## Mn3Co3Ga2 [Pmmm]
r²SCAN results
plasma energy ħω_p: 3.95 eV
Fermi velocity vF (rms): 3.68 ×10⁵ m/s
product of resistivity and mean free path: 14.3 ×10⁻¹⁶ Ω m²
smallest principal plasma frequency: 3.79 eV
maximum plasma energy ħω_p: 4.20 eV
ρλ along the most favorable axis: 13.2 ×10⁻¹⁶ Ω m²

## hexagonal Y2Sc6Zr [P6/mmm]
r²SCAN results
plasma energy ħω_p: 2.10 eV
Fermi velocity vF (rms): 1.90 ×10⁵ m/s
product of resistivity and mean free path: 22.6 ×10⁻¹⁶ Ω m²
smallest principal plasma frequency: 1.31 eV
maximum plasma energy ħω_p: 3.14 eV
ρλ along the most favorable axis: 10.7 ×10⁻¹⁶ Ω m²